Within LAK on r²SCAN geometries, an O atom (neighbours Ga at 1.82 Å (which has 3 O), Ga at 1.83 Å (4 O); 2.67 Å from the defect) at an O vacancy (charge +1; the missing O was bonded to 2 Ga and 1 Zn; nearest metals Ga at 1.6 Å, Ga at 1.9 Å, Zn at 2.1 Å, Zn at 3.8 Å and Ga at 3.8 Å) in non-crystalline In–Ga–Zn oxide with [In]:[Ga]:[Zn] = 1:3:2 (remark: a learned potential made the glass; this form is never the stable one in HSE06) is found to have a s-like net spin within the atom's PAW radius of 0.006 electrons and a l = 1 projected spin population in the atom's PAW augmentation sphere of 0.078 electrons.

Within r²SCAN, an O atom (neighbours In at 2.17 Å (which has 5 O), In at 2.18 Å (6 O), In at 2.22 Å (5 O), In at 2.29 Å (6 O); 3.82 Å from the defect) at an O vacancy holding one H (charge 0; as H on metal; the missing O was bonded to 2 In and 1 Ga; nearest metals In at 1.9 Å, In at 2.0 Å, Ga at 2.7 Å, In at 3.4 Å and In at 3.6 Å) in amorphous InGaO_x (In/Ga = 2/1) (remark: a learned potential made the glass; it may ionize in a larger cell; this form is never the stable one in HSE06) is found to have a s-like net spin within the atom's PAW radius of 0.007 electrons and a l = 1 projected spin population in the atom's PAW augmentation sphere of 0.063 electrons.

Within HSE06 on r²SCAN geometries, an H atom (neighbours In at 2.02 Å (which has 5 O), Ga at 2.13 Å (5 O); nearest O at 2.24 and 2.34 Å) with the most spin in its sphere at interstitial H (charge 0; as H on metal; nearest metals In at 2.0 Å, Ga at 2.1 Å, Ga at 2.7 Å, Ga at 2.7 Å and In at 2.8 Å) in amorphous InGaZnO4 generated with a cooling rate of 3 K/ps (remark: a learned potential made the glass; the structure isn't a minimum in HSE06; this form is never the stable one in HSE06) is found to have a s-like net spin within the atom's PAW radius of 0.294 electrons.

Within LAK on r²SCAN geometries, a Zn atom (neighbours O at 1.85, 1.94, 1.96 and 2.06 Å; nearest metal Zn at 2.75 Å; 4.87 Å from the defect) at an O vacancy holding one H (charge 0; as H on metal; the missing O was bonded to 2 Ga and 1 Zn; nearest metals Zn at 1.6 Å, Ga at 1.8 Å, Zn at 3.0 Å, Ga at 3.0 Å and Zn at 3.4 Å) in amorphous GaZnO_x (Ga/Zn = 1/2) (remark: a learned potential made the glass; this form is never the stable one in HSE06) is found to have a s-like net spin within the atom's PAW radius of -0.002 electrons, a l = 1 projected spin population in the atom's PAW augmentation sphere of -0.002 electrons and a l = 2 spin population in the atom's PAW augmentation sphere of 0.003 electrons.